First-principles data

Within RPBE + transition-state theory with r2SCAN vibrations, the La vacancy in Al2La (Fd-3m) (remark: the same calculation in r2SCAN missed its lab check on diffusion in compounds) is found to have a log10 of the defect's own diffusion coefficient in cm²/s at 300 °C of -7.7.